MgRh2Si (magnesium rhodium silicide) (Cmcm), (001)-oriented surface, 17.5 Å slab by DFT-HSE06 (remark: doubtful: it includes the strain energy of another functional's geometry) => E_surf 1.90 J/m2
Sr-Pt-Sn compound Sr2PtSn6 (P-3m1), (0001)-oriented surface, 18.0 Å slab by PET-MAD-S 1.6 (machine-learned potential) (remark: doubtful: the cells may differ in a second way, such as a distortion that only some of them made, so their differences needn't come from the stated change) => E_surf 0.60 J/m2